Simulation summary

The Sr-F pair (SrHf–FO) in m-hafnium(IV) oxide (charge 0, spin 1/2, on the O site with 3 Hf at a mean 2.08 Å, about C1 symmetry, nucleus: Hf with 7 O at 2.04 to 2.23 Å, 3.08 Å from the atom with the most spin) was studied in HSE06 (remark: this charge is never the stable one), where its local spin population from Voronoi analysis equals -0.004 electrons and its d-orbital spin population in the atom's PAW sphere equals -0.003 electrons.
Si on C's site next to interstitial F in 4H-SiC (P63mc) (4H polytype, charge 0, spin 1/2, on the hexagonal site of C, about Cs symmetry, nucleus: Si with 1 F at 1.90 Å and 4 Si at 2.18 to 2.24 Å, part of the defect and with the most spin) was studied in PBEsol on HSE06 geometries (remark: this charge is never the stable one), where its local spin population from Voronoi analysis equals 0.212 electrons.